When LuCuSn (P63mc) (under biaxial strain of -1.6% in the (10-10) plane) is calculated with PET-OMAD-S (machine-learned potential), the V/N is 19.7 Å³/atom.
We ran GGA-PBE on Pt3Mg3SnSb (Pmm2) and found that its V/N is 18.6 Å³/atom.